First-principles data

Q: What does r2SCAN on HSE06 geometries give for the Mg$_{\mathrm{Al}}$–N$_{\mathrm{O}}$ pair in α-alumina (#167) (charge -1, spin 1/2, about C1 symmetry, nucleus: Al with 5 O at 1.88 to 1.97 Å and 1 N at 1.96 Å, 1.96 Å from the atom with the most spin) (remark: the isotropic part lacks core polarization)?
A: The isotropic ²⁷Al hyperfine coupling a is -15.9 MHz and the axial ²⁷Al hyperfine coupling b (A∥ = a + 2b) is 1.36 MHz.

Q: What does r2SCAN on HSE06 geometries give for Co$_{\mathrm{Al}}$ in wurtzite aluminum nitride (#186) (charge 0, spin 2, about Cs symmetry, nucleus: Al with 4 N at 1.88 to 1.90 Å, 3.13 Å from the atom with the most spin, mean of 2 alike) (remark: the isotropic part lacks core polarization)?
A: The isotropic ²⁷Al hyperfine coupling a is 1.02 MHz and the axial ²⁷Al hyperfine coupling b (A∥ = a + 2b) is 0.61 MHz.